{"formula": "AlCaAgAs2", "sg": "Pmmm, orthorhombic", "xc": "r²SCAN", "electronic density of states near the Fermi level (within about 0.2 eV) [states/eV per atom]": 0.304}
{"formula": "Ni6PtMn", "sg": "Fm-3m, cubic", "case": "+0.75% axial strain in the [001] direction", "xc": "PBEsol", "electronic density of states near the Fermi level (within about 0.2 eV) [states/eV per atom]": 1.228, "max. atomic spin moment ms [μB]": 3.430, "strain energy [meV per atom]": 0.331, "uniaxial stress σ (positive in tension) [GPa]": 1.301}
{"formula": "cubic ReO3", "case": "biaxial ε∥ = +1.5%, (110) plane", "xc": "PW91", "remark": "doubtful", "electronic density of states near the Fermi level (within about 0.2 eV) [states/eV per atom]": 0.228}
{"formula": "VZrN2", "sg": "P4/mmm, tetragonal", "case": "+1.5% axial strain in the [110] direction", "xc": "PBE", "electronic density of states near the Fermi level (within about 0.2 eV) [states/eV per atom]": 0.726, "Fermi velocity averaged over the Fermi surface [10⁵ m/s]": 3.920, "spin polarization near the Fermi level [%]": 42.89, "max. atomic spin moment ms [μB]": 1.051}
{"formula": "AuLi", "sg": "P2/m, monoclinic", "xc": "PBE+D3", "electronic density of states near the Fermi level (within about 0.2 eV) [states/eV per atom]": 0.277}
{"formula": "ZnMnTe2", "sg": "Pnnm, orthorhombic", "xc": "LDA", "remark": "doubtful", "electronic density of states near the Fermi level (within about 0.2 eV) [states/eV per atom]": 0.852}
{"formula": "ordered Sn0.5Ge0.5STe", "sg": "Pm, monoclinic", "xc": "rVV10", "electronic density of states near the Fermi level (within about 0.2 eV) [states/eV per atom]": 0.370}
{"formula": "TaTiVC3", "sg": "I4mm, tetragonal", "case": "biaxial ε∥ = +1.6%, (001) plane", "xc": "PBEsol", "electronic density of states near the Fermi level (within about 0.2 eV) [states/eV per atom]": 0.443, "strain energy [meV per atom]": 11.24, "mean in-plane stress σ∥ (positive = tensile) [GPa]": 10.89}
{"formula": "Ta4CN2", "sg": "I4/mmm", "xc": "LAK", "electronic density of states near the Fermi level (within about 0.2 eV) [states/eV per atom]": 0.387}
{"formula": "Ag3Sb", "sg": "P-6m2, hexagonal", "case": "biaxial ε∥ = -1%, (0001) plane", "xc": "AM05", "remark": "doubtful", "electronic density of states near the Fermi level (within about 0.2 eV) [states/eV per atom]": 0.326, "Fermi velocity averaged over the Fermi surface [10⁵ m/s]": 10.14}
{"formula": "rocksalt SnP", "case": "-4.5% axial strain in the [001] direction", "xc": "PBE+D3(BJ)", "electronic density of states near the Fermi level (within about 0.2 eV) [states/eV per atom]": 0.331, "uniaxial stress σ (positive in tension) [GPa]": -10.69}
{"formula": "GaAuHf", "sg": "P-6m2, hexagonal", "case": "biaxial ε∥ = +1.5%, (0001) plane", "xc": "revPBE", "electronic density of states near the Fermi level (within about 0.2 eV) [states/eV per atom]": 0.478}
{"formula": "NiGeAs", "sg": "F-43m, cubic", "xc": "PBE", "electronic density of states near the Fermi level (within about 0.2 eV) [states/eV per atom]": 0.606, "Fermi velocity averaged over the Fermi surface [10⁵ m/s]": 6.098}
{"formula": "PbSi3C2Ge2", "sg": "P3m1, trigonal", "xc": "GFN1-xTB (tight binding)", "electronic density of states near the Fermi level (within about 0.2 eV) [states/eV per atom]": 0.223}
{"formula": "ordered In0.6Ga0.4As0.2Sb0.8", "sg": "R3m, rhombohedral", "case": "biaxial ε∥ = -0.8%, (0001) plane", "xc": "vdW-DF-cx", "electronic density of states near the Fermi level (within about 0.2 eV) [states/eV per atom]": 0.068, "strain energy [meV per atom]": 1.157, "mean in-plane stress σ∥ (positive = tensile) [GPa]": -0.735}
{"formula": "Ni5Pt", "sg": "P2/m, monoclinic", "case": "+1.5% axial strain in the [010] direction", "xc": "optB88-vdW", "electronic density of states near the Fermi level (within about 0.2 eV) [states/eV per atom]": 1.679, "spin polarization near the Fermi level [%]": -74.81, "max. atomic spin moment ms [μB]": 0.696}